Simulation summary

Compound; Space group; Case; measured; Method; Remark; Result
Pb7ZnTi8O24 (lead zinc titanium oxide); Pm, no. 6; -; -; B3LYP; -; volume 14 Å³ per atom
intermetallic FeNi4; Cmmm, no. 65; (131) surface; FeNi4 (Fm-3m): work function 5 eV; DFT-r2SCAN; -; work function 4.6 eV
LiHf3Se6; P-3m1; -; -; rev-vdW-DF2; -; "density 7.45 g/cm³; energy above competing phases 12 meV/atom; states at Fermi level 0.26 per eV per atom"
intermetallic LaNi4Zn8; I4/mmm, no. 139; (101) surface, NSP calculation; -; DFT-r2SCAN; -; surface energy 1.3 J/m²
ordered SbTe0.5S2.5; P21/m, no. 11; -; -; r2SCAN+rVV10; -; net magnetic moment 0.0 μB per atom
intermetallic Pd4Ag3; C2/m, no. 12; slab: large; -; DFT-r2SCAN; −1.79 eV and −1.35 eV on other faces; adsorption energy of S by r2SCAN -1.669 eV
Zr6FeAl2; P-62m; (10-10) surface, slab: large; -; DFT-r2SCAN; -; adsorption energy of F by r2SCAN -3.125 eV
intermetallic W3Cr5; Amm2, no. 38; (031) surface; -; DFT-r2SCAN; -; surface energy 3.2 J/m²
Nd3S2I5; Pnma, no. 62; -; -; DFT-HSE06; 4f levels left out; computed band gap 2.7 eV
Ta6C5 (tantalum carbide); C2/m, no. 12; (100) surface, slab: large; -; DFT-r2SCAN; -; adsorption energy of H by r2SCAN -1.088 eV
D024 ZrPd3; -; (0001) surface; -; DFT-r2SCAN; on the first side of (0001), next to Pd and Zr; energy of H2S's fragments side by side in r2SCAN -1.74 eV
AgBSe2; I-42d, no. 122; -; -; r2SCANh; -; formation energy -0.2 eV per atom
ZrGe2 (zirconium digermanide); Cmcm, no. 63; (010) surface; -; DFT-PBEsol; -; surface energy 1.5 J/m²
ordered Hg0.75Cd0.25Te; P-43m, no. 215; interstitial cobalt atom; -; the study of a defect (r2SCAN+rVV10, against HSE06's band edges); -; "defect's formation energy in mid-gap, under the growth that favours it 1.12 eV; interstitial's formation energy in mid-gap, from its element 1.12 eV"
Sc3InS; Pnma; -; -; DFT-r2SCAN; -; formation energy -1.1 eV per atom
Ga4SnO8 (gallium tin oxide); C2/m, no. 12; -; -; G0W0 with spin-orbit coupling; -; computed band gap 4.7 eV
AgCdInSe3 (silver cadmium indium selenide); Cm, no. 8; neutral silver vacancy; -; r2SCAN+rVV10; -; change of the net moment by a vacancy 0.00 μB
intermetallic K2Ag4In3; C2/m, no. 12; -; -; DFT-r2SCAN; -; computed band gap 0.0 eV
AgCu15Ga16Te16S16; P1, no. 1; -; -; r2SCANh; -; "computed band gap with spin-orbit coupling 1.54 eV; density 5.39 g/cm³; energy above competing phases 43 meV/atom"
B4C (boron carbide); Cm, no. 8; interstitial palladium atom; -; the study of a defect (r2SCAN, against HSE06's band edges); -; "defect's formation energy in mid-gap, under the growth that favours it 6.15 eV; interstitial's formation energy in mid-gap, from its element 5.81 eV"
Cu16InB15Se32; I-4, no. 82; -; -; r2SCANh; -; formation energy -0.2 eV per atom
LuZr5Ge4 (lutetium zirconium germanide); P4/m, no. 83; (100) surface; -; the study of adsorption in HSE06+D4 (starting from r2SCAN's structures); -; adsorption energy of CO by HSE06+D4 -3.10 eV
Sc3CrO6 (scandium chromium oxide); R-3, no. 148; -; -; DFT-r2SCAN; -; formation energy -3.5 eV per atom
intermetallic Fe3Co5; Cmmm, no. 65; (112) surface; -; DFT-r2SCAN; -; work function 4.4 eV
Cu2HgIn2S5 (copper mercury indium sulfide); Cm, no. 8; -; -; r2SCANh; -; computed band gap 0.6 eV
MgZnGe (magnesium zinc germanide); Pnma, no. 62; -; -; DFT-r2SCAN; -; bulk modulus 72 GPa
C16 Zr2Ni; -; (321) surface, NSP calculation; -; r2SCAN+rVV10; -; surface energy 2.2 J/m²
CuZn(OH)3Cl; P21/m, no. 11; -; -; r2SCAN+U+rVV10; -; "barrier to sliding 20.81 meV/Å²; barrier to sliding, at the harder gap if there are two 20.81 meV/Å²"
skutterudite BaRu4Sb12; -; -; -; DFT-r2SCAN; -; "density 8.06 g/cm³; energy above competing phases -25 meV/atom; cohesive energy 3.79 eV/atom; states at Fermi level 0.38 per eV per atom"
zinc-blende indium nitride; -; (111) surface; -; DFT-r2SCAN; -; surface energy 2.2 J/m²
Sc3AsS2; Immm, no. 71; -; -; DFT-r2SCAN; -; "density 4.07 g/cm³; energy above competing phases 7 meV/atom; cohesive energy 5.43 eV/atom; states at Fermi level 0.46 per eV per atom"
Ni2Si3 (nickel silicide); P63/mmc, no. 194; interstitial boron atom; -; DFT-r2SCAN; with one Ni atom pushed out of its site, with the framework broken; binding energy of one added B atom -1.38 eV